Ag2CaSe2 [P-3m1] (on the lattice of SrAg2Se2) was studied in HSE06, where its theoretical band gap Eg equals 1.40 eV.
Within BLYP, AlRh2Ta [Fm-3m] is found to have a theoretical band gap Eg of 0.00 eV.
Zn6S5O [Pm] was studied in DSH, where its theoretical band gap Eg equals 2.75 eV.
Within vdW-DF3-opt2, cupric oxide [P4_2/mmc] is found to have a theoretical band gap Eg of 0.00 eV.